r2SCAN predicts that CaLaMg2 (#123) has a PDOS(EF) of calcium 3d orbitals per eV per atom of Ca of 0.73, a PDOS(EF) of lanthanum 5d orbitals per eV per atom of La of 1.28 and a PDOS(EF) of lanthanum 4f orbitals per eV per atom of La of 0.18. r2SCAN predicts that Pr3Ir4Ge13 (#223) has a PDOS(EF) of praseodymium 5d orbitals per eV per atom of Pr of 0.39, a PDOS(EF) of iridium 5d orbitals per eV per atom of Ir of 0.30, a PDOS(EF) of germanium 4s orbitals per eV per atom of Ge of 0.061 and a PDOS(EF) of germanium 4p orbitals per eV per atom of Ge of 0.30. r2SCAN predicts that La12CuIn3 (P4/mmm) has a PDOS(EF) of lanthanum 5d orbitals per eV per atom of La of 1.18, a PDOS(EF) of lanthanum 4f orbitals per eV per atom of La of 0.11, a PDOS(EF) of copper 3d orbitals per eV per atom of Cu of 0.18, a PDOS(EF) of indium 5s orbitals per eV per atom of In of 0.012 and a PDOS(EF) of indium 5p orbitals per eV per atom of In of 0.50. r2SCAN gives SrRh3Sn2 (#191) a PDOS(EF) of strontium 4d orbitals per eV per atom of Sr of 0.12, a PDOS(EF) of rhodium 4d orbitals per eV per atom of Rh of 0.43, a PDOS(EF) of tin 5s orbitals per eV per atom of Sn of 0.018 and a PDOS(EF) of tin 5p orbitals per eV per atom of Sn of 0.23. r2SCAN gives Sc5Mg4Hf (#123) a PDOS(EF) of scandium 3d orbitals per eV per atom of Sc of 1.16 and a PDOS(EF) of hafnium 5d orbitals per eV per atom of Hf of 0.83. r2SCAN predicts that Mg3Ag7Ga2 (#139) has a PDOS(EF) of silver 4d orbitals per eV per atom of Ag of 0.044, a PDOS(EF) of gallium 4s orbitals per eV per atom of Ga of 0.10 and a PDOS(EF) of gallium 4p orbitals per eV per atom of Ga of 0.56. r2SCAN gives CaAg4In4 (I4/m) a PDOS(EF) of calcium 3d orbitals per eV per atom of Ca of 0.36, a PDOS(EF) of silver 4d orbitals per eV per atom of Ag of 0.037, a PDOS(EF) of indium 5s orbitals per eV per atom of In of 0.094 and a PDOS(EF) of indium 5p orbitals per eV per atom of In of 0.36. r2SCAN gives La2Pd4AgGe3 (#115) a PDOS(EF) of lanthanum 5d orbitals per eV per atom of La of 0.81, a PDOS(EF) of lanthanum 4f orbitals per eV per atom of La of 0.097, a PDOS(EF) of palladium 4d orbitals per eV per atom of Pd of 0.32, a PDOS(EF) of silver 4d orbitals per eV per atom of Ag of 0.085, a PDOS(EF) of germanium 4s orbitals per eV per atom of Ge of 0.051 and a PDOS(EF) of germanium 4p orbitals per eV per atom of Ge of 0.65. r2SCAN predicts that Hf3TiN2 (#38) has a PDOS(EF) of hafnium 5d orbitals per eV per atom of Hf of 0.47, a PDOS(EF) of titanium 3d orbitals per eV per atom of Ti of 0.74 and a PDOS(EF) of nitrogen 2p orbitals per eV per atom of N of 0.085. r2SCAN predicts that Ti3Ta (#44) has a PDOS(EF) of titanium 3d orbitals per eV per atom of Ti of 0.97 and a PDOS(EF) of tantalum 5d orbitals per eV per atom of Ta of 0.75. r2SCAN gives Pd5SnSb (P4/mmm) a PDOS(EF) of palladium 4d orbitals per eV per atom of Pd of 0.27, a PDOS(EF) of tin 5s orbitals per eV per atom of Sn of 0.032, a PDOS(EF) of tin 5p orbitals per eV per atom of Sn of 0.56, a PDOS(EF) of antimony 5s orbitals per eV per atom of Sb of 0.092 and a PDOS(EF) of antimony 5p orbitals per eV per atom of Sb of 0.34. r2SCAN gives Y6Mg5Bi (#71) a PDOS(EF) of yttrium 4d orbitals per eV per atom of Y of 1.13, a PDOS(EF) of bismuth 6s orbitals per eV per atom of Bi of 0.003 and a PDOS(EF) of bismuth 6p orbitals per eV per atom of Bi of 0.082. r2SCAN predicts that Mn5C2 (#15) has a PDOS(EF) of manganese 3d orbitals per eV per atom of Mn of 0.42 and a PDOS(EF) of carbon 2p orbitals per eV per atom of C of 0.11. r2SCAN gives V2FeRu3 (#123) a PDOS(EF) of vanadium 3d orbitals per eV per atom of V of 1.17, a PDOS(EF) of iron 3d orbitals per eV per atom of Fe of 0.82 and a PDOS(EF) of ruthenium 4d orbitals per eV per atom of Ru of 0.40. r2SCAN gives Cr2Ni9As (#2) a PDOS(EF) of chromium 3d orbitals per eV per atom of Cr of 1.06, a PDOS(EF) of nickel 3d orbitals per eV per atom of Ni of 1.08, a PDOS(EF) of arsenic 4s orbitals per eV per atom of As of 0.085 and a PDOS(EF) of arsenic 4p orbitals per eV per atom of As of 0.23. r2SCAN gives NiAu8Zn2 (#12) a PDOS(EF) of nickel 3d orbitals per eV per atom of Ni of 1.26, a PDOS(EF) of gold 5d orbitals per eV per atom of Au of 0.088 and a PDOS(EF) of zinc 3d orbitals per eV per atom of Zn of 0.005. r2SCAN predicts that YbAg2Si2 (#139) has a PDOS(EF) of ytterbium 5d orbitals per eV per atom of Yb of 0.30, a PDOS(EF) of ytterbium 4f orbitals per eV per atom of Yb of 1.09, a PDOS(EF) of silver 4d orbitals per eV per atom of Ag of 0.062 and a PDOS(EF) of silicon 3p orbitals per eV per atom of Si of 0.29. r2SCAN gives Y2Ir3Pd2B4 (#69) a PDOS(EF) of yttrium 4d orbitals per eV per atom of Y of 0.79, a PDOS(EF) of iridium 5d orbitals per eV per atom of Ir of 0.32, a PDOS(EF) of palladium 4d orbitals per eV per atom of Pd of 0.36 and a PDOS(EF) of boron 2p orbitals per eV per atom of B of 0.17. r2SCAN gives Tb2MgGe2 (#127) a PDOS(EF) of terbium 5d orbitals per eV per atom of Tb of 0.45, a PDOS(EF) of germanium 4s orbitals per eV per atom of Ge of 0.003 and a PDOS(EF) of germanium 4p orbitals per eV per atom of Ge of 0.13. r2SCAN predicts that MnCoGe (P-62m) has a PDOS(EF) of manganese 3d orbitals per eV per atom of Mn of 0.37, a PDOS(EF) of cobalt 3d orbitals per eV per atom of Co of 0.56, a PDOS(EF) of germanium 4s orbitals per eV per atom of Ge of 0.039 and a PDOS(EF) of germanium 4p orbitals per eV per atom of Ge of 0.21. r2SCAN predicts that Ti4Cu2O (#227) has a PDOS(EF) of titanium 3d orbitals per eV per atom of Ti of 0.82, a PDOS(EF) of copper 3d orbitals per eV per atom of Cu of 0.13 and a PDOS(EF) of oxygen 2p orbitals per eV per atom of O of 0.031. r2SCAN predicts that Gd4RuCd (#216) has a PDOS(EF) of gadolinium 5d orbitals per eV per atom of Gd of 0.76, a PDOS(EF) of gadolinium 4f orbitals per eV per atom of Gd of 0.030, a PDOS(EF) of ruthenium 4d orbitals per eV per atom of Ru of 0.29 and a PDOS(EF) of cadmium 4d orbitals per eV per atom of Cd of 0.010. r2SCAN+rVV10 gives HgSbAs (#156) a PDOS(EF) of mercury 5d orbitals per eV per atom of Hg of 0.008, a PDOS(EF) of antimony 5s orbitals per eV per atom of Sb of 0.041, a PDOS(EF) of antimony 5p orbitals per eV per atom of Sb of 0.30, a PDOS(EF) of arsenic 4s orbitals per eV per atom of As of 0.029 and a PDOS(EF) of arsenic 4p orbitals per eV per atom of As of 0.26. r2SCAN predicts that Ag5Zn6 (Immm) has a PDOS(EF) of silver 4d orbitals per eV per atom of Ag of 0.039 and a PDOS(EF) of zinc 3d orbitals per eV per atom of Zn of 0.004.